[r²SCAN molecular dynamics] OH-bearing amorphous Al₂O₃ in reconstructed form, with OH exchanged for F at 3.6 per nm², recoil ejection of AlF from the surface, kick along the outward normal to the group AlF as a whole with ligands that it shared with its neighbours, which has 4 Al-O and 1 F-Al bonds to the surface and whose Al lies 2.39 Å below the highest atom, 1.11 nm² cell at 0 K, one trajectory after a recoil of 28.56 eV (remark: a learned potential made the glass): normal component of the AlF kinetic energy after 42.89 fs = 7.24 eV, normal component of the AlF kinetic energy after 51.81 fs = 5.47 eV, normal component of the AlF kinetic energy after 63.55 fs = 4.11 eV, normal component of the AlF kinetic energy after 74.8 fs = 3.87 eV, normal component of the AlF kinetic energy after 87.94 fs = 3.75 eV